Computed values

crystal	symmetry	theory	result
La3SbO7	P-1	DFT-r2SCAN	mean Bader charge (La) 2.16 e; mean Bader charge (Sb) 3.03 e; mean Bader charge (O) -1.36 e
Ba2Sc2O5	Ima2	DFT-r2SCAN	mean Bader charge (Ba) 1.53 e; mean Bader charge (Sc) 2.02 e; mean Bader charge (O) -1.42 e
Zr4SnN3	P63/mmc	DFT-r2SCAN	mean Bader charge (Zr) 1.72 e; mean Bader charge (Sn) -0.98 e; mean Bader charge (N) -1.96 e
Ni5Cu2Al	I4/mmm	DFT-r2SCAN	mean Bader charge (Ni) -0.42 e; mean Bader charge (Cu) 0.02 e; mean Bader charge (Al) 2.06 e
Ra2MnCl6	P21/c	r2SCAN+U+rVV10	mean Bader charge (Ra) 1.66 e; mean Bader charge (Mn) 1.44 e; mean Bader charge (Cl) -0.79 e
TaNiSe2	P21/c	r2SCAN+rVV10	mean Bader charge (Ni) -0.04 e; mean Bader charge (Ta) 1.43 e; mean Bader charge (Se) -0.70 e
Sr2Mn(BO3)2	R-3m	r2SCAN+U	mean Bader charge (Sr) 1.64 e; mean Bader charge (Mn) 1.57 e; mean Bader charge (B) 2.39 e; mean Bader charge (O) -1.61 e
LaVON	P4/nmm	DFT-r2SCAN	mean Bader charge (La) 1.92 e; mean Bader charge (V) 1.18 e; mean Bader charge (O) -1.35 e; mean Bader charge (N) -1.75 e
Li3Mn5Cr3O16	Cm	r2SCAN+U	mean Bader charge (Li) 0.90 e; mean Bader charge (Mn) 1.99 e; mean Bader charge (Cr) 1.86 e; mean Bader charge (O) -1.14 e
Mg17AgZn11	Cm	DFT-r2SCAN	mean Bader charge (Mg) 1.41 e; mean Bader charge (Ag) -2.51 e; mean Bader charge (Zn) -1.95 e
HfNF	P21/c	DFT-r2SCAN	mean Bader charge (Hf) 2.55 e; mean Bader charge (N) -1.73 e; mean Bader charge (F) -0.82 e
Ag3Au2Zn3	Pmmm	DFT-r2SCAN	mean Bader charge (Ag) -0.04 e; mean Bader charge (Au) -0.63 e; mean Bader charge (Zn) 0.46 e